We ran DFT-r2SCAN on LiBaGaN2 (C2/m) and found that its 2p-projected electron count per N site in the occupied bands is 4.5 and its barycentre of the filled part of the N 2p band referenced to the valence band edge E$_v$ is -1.76 eV. We ran r2SCAN+rVV10 on PdRh2Te6 (C2/m) and found that its 5p-projected electron count per Te site in the occupied bands is 4.1 and its Te 5p-band center vs. E$_F$ (occupied states) is -3.79 eV. When intermetallic BaAu$_4$In$_2$Al (R$\bar{3}$m, no. 166) is calculated with DFT-r2SCAN, the 5p-projected electron count per Ba site in the occupied bands is 6.0, the Ba 5p-band center vs. E$_F$ (occupied states) is -13.78 eV, the 5d-projected electron count per Au site in the occupied bands is 9.7, the Au 5d-band center vs. E$_F$ (occupied states) is -4.99 eV, the 5s-projected electron count per In site in the occupied bands is 1.5 and the In 5s-band center vs. E$_F$ (occupied states) is -5.44 eV. When BiVO4 (Cmcm) is calculated with DFT-r2SCAN, the 2p-projected electron count per O site in the occupied bands is 4.8 and the barycentre of the filled part of the O 2p band referenced to the valence band edge E$_v$ is -3.04 eV.